Calculated properties

According to B3LYP-D4/C-PCM with 12 explicit outer waters, aqueous [Y(H3SiO4)(OH)(H2O)6]⁺ (square antiprismatic, singlet, ligand bound by 1 O, protonated at O ×3; ligand, in any protonation state: silicate) has a mean Y–O_ligand bond distance of 2.246 angstrom, a d_avg(Y–OH) of 2.306 angstrom, an average Y–OH₂ bond length of 2.480 angstrom, a number of H-bonds donated to outer-shell waters of 12 and a no. of H-bonds accepted from outer H₂O of 7.